According to PBE, AlInScN3 (Cc) has a V/N of 13.5 A^3/atom.